First-principles data

PBEsol run on Rb2TeCl3Br3 (R3m), uniaxially strained by +4.5% along [11-20], zero transverse strain (remark: doubtful) finished: hole effective mass (harmonic mean over directions) = 1.845 m0
WC run on Ti2MoCN2 (P-3m1) finished: electronic DOS in a window of about ±0.4 eV centered on the Fermi energy = 0.406 states/eV per atom